Calculated properties

Formula & Space group & Case & Method & Remark & Result \\
\hline
GaIn$_{2}$P$_{3}$ & I$\bar{4}$m2 & on the lattice of In2GaAs3 & DFT (LDA) & - & lowest zone-center optical phonon frequency (negative if imaginary) 69.38 1/cm \\
ordered Ge$_{0.625}$Si$_{0.375}$ & P3m1 & +1.5% biaxial strain in the (0001) plane, other dimensions held & DFT-PBE & - & lowest zone-center optical phonon frequency (negative if imaginary) 56.41 1/cm \\
ZrS$_{2}$ & - & 2D slab, on the lattice of TiS2 & DFT-PBE & - & lowest zone-center optical phonon frequency (negative if imaginary) 130.2 1/cm \\
SnTiTe$_{4}$ & P2/m & - & PBE+D3(BJ) & - & lowest zone-center optical phonon frequency (negative if imaginary) 45.85 1/cm \\
SnPbO$_{3}$ & P4mm & - & DFT-PBEsol & - & lowest zone-center optical phonon frequency (negative if imaginary) -63.25 1/cm; mean clamped-ion dielectric constant 5.922 \\
Ge2P2Te & - & sheet, -2.4% biaxial strain in its plane & DFT (LDA) & - & lowest zone-center optical phonon frequency (negative if imaginary) 15.61 1/cm \\
BaSb$_{2}$O$_{6}$ & P$\bar{3}$1m & -1.2% biaxial strain in the (0001) plane & DFT-PBE & - & lowest zone-center optical phonon frequency (negative if imaginary) 86.42 1/cm \\
GeSi5 & Imm2 & - & DFT-PBE & - & lowest zone-center optical phonon frequency (negative if imaginary) 118.5 1/cm \\
ordered In$_{0.5}$Ga$_{0.5}$Sb & P3m1 & - & PET-OMat-S+D3(BJ) (machine-learned potential) & - & lowest zone-center optical phonon frequency (negative if imaginary) 21.28 1/cm \\
half-Heusler SnPtHf & - & - & PET-OMat-S (machine-learned potential) & - & lowest zone-center optical phonon frequency (negative if imaginary) 143.6 1/cm \\
Hg$_{5}$Cd$_{2}$S$_{7}$ & R3m & - & PET-MAD-S 1.6 (machine-learned potential) & - & lowest zone-center optical phonon frequency (negative if imaginary) 14.07 1/cm \\
ZnHgSSe & P3m1 & - & Stillinger-Weber (force field) & - & lowest zone-center optical phonon frequency (negative if imaginary) 39.06 1/cm \\
RuNi & P4/mmm & - & MACE-MPA-0 (machine-learned potential) & - & lowest zone-center optical phonon frequency (negative if imaginary) 157.2 1/cm \\
Zn$_{3}$Se$_{2}$Te & P$\bar{3}$m1 & - & PBE+D3(BJ) & - & lowest zone-center optical phonon frequency (negative if imaginary) 37.98 1/cm \\
InBPSb & R3m & - & DFT-PBE & - & lowest zone-center optical phonon frequency (negative if imaginary) 65.45 1/cm \\
ordered ZnS$_{0.5}$Te$_{0.5}$ & P$\bar{4}$m2 & -2.25% biaxial strain in the (110) plane & PET-OMAD-S (machine-learned potential) & - & lowest zone-center optical phonon frequency (negative if imaginary) 63.02 1/cm \\
Mo3WS8 & Imm2 & - & PET-OMAD-S+D3(BJ) (machine-learned potential) & - & lowest zone-center optical phonon frequency (negative if imaginary) 38.35 1/cm \\
hcp Au & P6$_{3}$/mmc & - & PBE+D3 & - & lowest zone-center optical phonon frequency (negative if imaginary) 33.56 1/cm \\
Ti$_{2}$HfPb$_{3}$O$_{9}$ & Cmmm & - & MACE-MPA-0+D3(BJ) (machine-learned potential) & - & lowest zone-center optical phonon frequency (negative if imaginary) -168.2 1/cm \\
Be & P63/mmc & -1.6% biaxial strain in the (0001) plane & AM05 & doubtful & lowest zone-center optical phonon frequency (negative if imaginary) 495.3 1/cm \\
hcp Re & P63/mmc & - & PET-OMAD-S (machine-learned potential) & - & lowest zone-center optical phonon frequency (negative if imaginary) 114.5 1/cm \\
TiLa$_{2}$CaO$_{6}$ & R$\bar{3}$ & - & DFT-PBE & - & lowest zone-center optical phonon frequency (negative if imaginary) 47.38 1/cm; mean clamped-ion dielectric constant 5.090; directionally averaged long-wavelength refractive index 2.256; extraordinary minus ordinary refractive index -0.039 \\
cubic GaN & - & +1.5% uniaxial strain along [111] & DFT-PBEsol & - & lowest zone-center optical phonon frequency (negative if imaginary) 518.8 1/cm \\
CdPbSe$_{2}$ & R3m & - & SevenNet-l3i5 (machine-learned potential) & - & lowest zone-center optical phonon frequency (negative if imaginary) 18.08 1/cm \\